Computed values

Formula, Case, Functional, Remark, "Valence band edge of the top half of the slab, referenced to the vacuum level [eV]", Vacuum-referenced CBM projected on the upper half of the slab [eV]
"hydroxylated wurtzite ZnO(0001) with 5.6 bridging OH per nm², in which 3.7 OH per nm² have been swapped for F", 1.08 nm² surface cell, r2SCAN+rVV10, the polar slab has an unscreened field, -5.94, -4.30
"originally adsorbate-free amorphous HfO2 following oxygen-to-fluorine exchange (0.8 O removed per nm², 2 F added per O removed)", 1.20 nm² surface cell, r2SCAN+rVV10, one patch of a glass that a learned potential made, -7.35, -2.97
"initially bare Si0.5Ge0.5(100), with buckled dimers (p(2×2)), after adsorbing 6.5 HCl per nm²", 1.23 nm² surface cell, r2SCAN+rVV10, "a rebuilt layer, which a real surface needn't reach; one random arrangement of the alloy; this method missed its lab check on level shifts", -5.74, -4.12
"initially bare β-Si3N4(10-10), after replacing 0.8 N per nm² by 3 F each", 1.32 nm² cell, HSE06//r2SCAN+rVV10, "a rebuilt layer, which a real surface needn't reach", -7.21, -2.87